DFT results

* C6H6/Mo(110): RPBE//rev-vdW-DF2 (remark: the same calculation in rev-vdW-DF2 missed its lab check on binding energies) Gibbs adsorption energy within the harmonic approximation at 200 °C and 10 Pa 0.23 eV, Gibbs adsorption energy within the harmonic approximation at 300 °C and 10 Pa 0.49 eV, Gibbs adsorption energy within the harmonic approximation at 400 °C and 10 Pa 0.74 eV
* bare Cu2O(111), ordered monolayer of the phosphonic acid C2H7O3P (R-PO(OH)2 → RPO3H* + H*, R = ethyl, H* on a surface anion), 4.84 molecules per nm², 3 per cell: optB88-vdW on rev-vdW-DF2 geometries (remark: this kind of calculation missed its lab check; such changes were mostly too negative; a non-stoichiometric surface may be more stable; not every molecule is bonded to the surface; protons moved, so the layer isn't quite the equation's product; includes a rearrangement of the surface) ΔΦ (vacuum level shift, no band bending) -1.13 eV
* low-density amorphous InGaZnO4 (4.75 g/cm³), metal with a share of the trapped electrons at an O vacancy holding one H (charge -1; with two electrons trapped on metals): LAK ΔSCF on r2SCAN geometries (remark: not checked against measurements; a learned potential made the glass; some sites may ionize in a larger cell; some sites aren't minima in HSE06; most sites are probably less stable than at charge +1) site-to-site variation (1σ) in the Ga 2p core-level shift across the 5 sites where the atom in question is Ga 0.41 eV
* the reaction SiHCH3* → SiCH3* + H* on Ni-terminated δ-Ni2Si(100) (axes b < a < c): optB88-vdW//rev-vdW-DF2 (remark: not checked against measurements) energy of reaction with all species adsorbed separately 0.08 eV
* Ti(OH)3-NHTi(OH)3 + HF2⁻ reaction in water (Ti–N cleavage, cluster model of an oxidized Ti nitride surface), 3 additional explicit water molecules, 1 M etchant, pathway in which the metal first binds the incoming group: LC-ωPBE-D3(BJ)/SMD//B3LYP-D4 (remark: this method missed its lab check; includes the metal's uptake of water; the metal may hold too few waters; forms with a further bridge, which can be much lower, were left out) ΔG of the product complex vs. separated reactants (25 °C) -106.6 kJ mol⁻¹
* α-cristobalite SiO2(101) with 4.9 Q³ silanols/nm², N atom (in H4NSi; bonded to 2 H and Si; accepting an H bond from O) of the adsorbed product of the step O-SiH2(NEt2)* + NH3 → O-SiH2(NH2)* + HNEt2 (earlier: SiH2(NEt2)2 binds at O-H and loses NEt2 as HNEt2), adsorption density 0.61 nm⁻²: r2SCAN on r2SCAN+rVV10 geometries (remark: the product may have lower forms) ground-state Bader charge of N -1.61 e, net Bader charge of the core-ionized nitrogen atom, core-hole charge included -1.41 e, extra electrons in the adsorbate's Bader volumes with the core hole relative to the ground state (overestimate of charge transfer) 0.14
* Si-I, vacancy–sulfur complex (Vac_Si–S_Si), total magnetic moment 0 μB for q = 0 and 1 μB for q = -1: r²SCAN (remark: the spin is unsure; one charge would lose its carrier to a band; such values missed their lab check) Franck–Condon shift dFC in charge state 0, from the geometry of charge state -1 0.18 eV, Huang–Rhys factor in charge state 0, starting from the geometry of charge state -1 12, effective vibrational energy ħΩ of the charge 0 state along the 0/-1 configuration coordinate 16 meV, Franck–Condon shift dFC in charge state -1, from the geometry of charge state 0 0.12 eV, Huang–Rhys factor in charge state -1, starting from the geometry of charge state 0 11, effective vibrational energy ħΩ of the charge -1 state along the 0/-1 configuration coordinate 11 meV
* ZrAl3 (I4/mmm), (101) face, outer planes as cut: Al/Al/Al/Al at depths of 0.0/0.5/1.0/1.5 Å, number 1 by rising energy of 2 such terminations, which differ deeper down, axes: 4.0 × 4.0 × 17.3 Å: r2SCAN+rVV10//rev-vdW-DF2 (remark: not checked against measurements) work function 4.73 eV; vs lab value: ZrAl3 (phase not stated): work function = 3.31 eV (1400 K, approximate)